formula & symmetry & case & method & cell volume per atom [Å³/atom] \\
\hline
Al$_4$As$_2$InP$_3$ & Imm2 & biaxial ε$_∥$ = -3.6%, (001) plane & r²SCAN & 21.6 \\